Calculated properties

Calculations on TaW2Al6 (space group C222) with DFT (LDA) yield a reflectance at 589 nm of 47.48 %, a refractive index at 589 nm of 2.481, an extinction coefficient at 589 nm of 2.603, a refractive index at 193 nm of 1.861 and an extinction coefficient at 193 nm of 3.265.